Within DFT (r2SCAN), the (001) surface of TiW3 [P4/mmm] (ending in TiW over 2 W and, on the other side, ending in 2 W over TiW) is found to have a mean surface excess energy per unit area of 3.69 J/m² and an average of the principal surface stresses (mean of both faces, tension positive) of 1.6 N/m.